GFN1-xTB (tight binding) predicts that Mo<sub>2</sub>Se<sub>6</sub>W [Cm, #8] (pressure: 1.5 GPa) (remark: doubtful: it relaxed to a cell whose proportions differ from the given one's by over 8%; without LO-TO splitting) has a maximum zone-center phonon frequency (no LO-TO splitting) of 304 1/cm. hybrid DFT (HSE06) gives CaSeTe<sub>3</sub>Zn<sub>3</sub> [R3m, #160] (biaxially strained by -1.6% in the (0001) plane) a calculated band gap of 2.26 eV. MACE-MPA-0 (machine-learned potential) predicts that Mn<sub>2</sub>Pb<sub>2</sub>S<sub>3</sub>Te [Pm, #6] (remark: not the ground state; without LO-TO splitting) has a maximum zone-center phonon frequency (no LO-TO splitting) of 285 1/cm. DFT (LDA) predicts that PdV<sub>2</sub> [P4/nmm, #129] (pressure: 4 GPa) has a D(E) averaged from about 0.2 eV below to about 0.2 eV above E<sub>F</sub> of 0.837 states/eV per atom. r²SCAN+rVV10 predicts that LuScTe<sub>3</sub> [Cmc2<sub>1</sub>, #36] has a hole effective mass (harmonic mean over directions) of 0.373 m_0. DFT (PBEsol) gives AuSiSr [P6<sub>3</sub>/mmc, #194] an average volume per atom of 24.0 A^3/atom. r²SCAN+rVV10 gives GaRu<sub>8</sub> [I4/mmm, #139] a D(E) averaged from about 0.2 eV below to about 0.2 eV above E<sub>F</sub> of 0.770 states/eV per atom. hybrid DFT (HSE06) predicts that CdCsCuSe<sub>2</sub> [Cmme, #67] has an average volume per atom of 30.9 A^3/atom. DFT (r2SCAN) predicts that GeSi7C2 [R3m] (at 6 GPa) has a D(E) averaged from about 0.2 eV below to about 0.2 eV above E<sub>F</sub> of 0.085 states/eV per atom. PET-OMat-S (machine-learned potential) gives Zr4ZnSn [I422] a C<sub>44</sub> of 62.86 GPa, a ν<sub>H</sub> of 0.293, a polycrystalline longitudinal sound velocity of 4.847 km/s, a S-wave velocity of the polycrystalline material of 2.623 km/s and a Debye characteristic temperature from elastic data of 312.3 K. DFT (PBEsol) gives Cu<sub>6</sub>GeLi [P-6m2, #187] a room-temperature resistivity of 8.5 μΩ-cm. r²SCAN-L gives Co4NiAu [P4/mmm] a D(E) averaged from about 0.2 eV below to about 0.2 eV above E<sub>F</sub> of 0.976 states/eV per atom, a spin polarization P close to the Fermi level of -69.90 % and a largest on-site spin moment of 1.761 μB. hybrid DFT (HSE06) predicts that GeO<sub>4</sub>Si [I4<sub>1</sub>md, #109] (uniaxially strained by +2% along [110]) has a calculated band gap of 5.24 eV. r²SCAN+rVV10 gives AuCuNNi<sub>2</sub> [P4/mmm, #123] an average volume per atom of 11.1 A^3/atom. HSE03 gives Zr2AuCu [Cmmm] a D(E) averaged from about 0.2 eV below to about 0.2 eV above E<sub>F</sub> of 0.864 states/eV per atom and a Fermi-surface average of v<sub>F</sub> of 5.328 10⁵ m/s. hybrid DFT (HSE06) predicts that Al<sub>2</sub>OY<sub>4</sub> [I4/mmm, #139] has a calculated band gap of 0.00 eV.